According to MACE-MPA-0 (machine-learned potential), TaIrAl2 (No. 119) (-2.4% uniaxial strain along [110]) has a volume per atom of 15.2 Å^3/atom.
According to WC, MnPt5Ni6 (No. 123) has an electronic DOS in a window of about ±0.4 eV centered on the Fermi energy of 1.448 states/eV per atom, a spin polarization around the Fermi energy of -20.52 % and a max. atomic spin moment m_s of 3.236 μ_B.
At the r²SCAN level, tetragonal Mn2Sb (No. 129) (remark: not the ground state) shows a net magnetic moment μ of 2.53 μB/atom. As measured, it has a saturation moment per atom of 0.624 μB (Cu2Sb (C38) type, extrapolated to 0 K, magnetization).
According to GGA-PBEsol, In5GaP5Sb (P3m1) has an E_f of -0.16 eV per atom.
According to GGA-PBE, CdCoO2 (P4/mmm) (remark: not the ground state) has an electronic DOS in a window of about ±0.2 eV centered on the Fermi energy of 1.001 states/eV per atom, an avg. Fermi velocity v_F of 1.096 10⁵ m/s, a spin polarization around the Fermi energy of -96.93 % and a max. atomic spin moment m_s of 2.599 μ_B.
At the GGA-PBEsol level, ordered Sn0.5Ge2.5V2 (No. 82) shows a volume per atom of 17.7 Å^3/atom.
According to GGA-PBEsol, NbCoAl2 (No. 123) (spins alternating (100) planes) has an electronic DOS in a window of about ±0.4 eV centered on the Fermi energy of 0.800 states/eV per atom, a max. atomic spin moment m_s of 0.393 μ_B and an energy relative to the ferromagnetically initialized state of 0.69 meV per Co atom.
According to GW (G0W0@PBE), cubic LaAlO3 (No. 221) has a calculated band gap E_g of 4.76 eV. As measured, LaAlO3 (perovskite, R-3c) has a band gap of 5.6 eV.